{"formula": "Ga4Te2SeS", "sg": "Cm, monoclinic", "xc": "rev-vdW-DF2", "mean atomic volume [Å3/atom]": 27.1}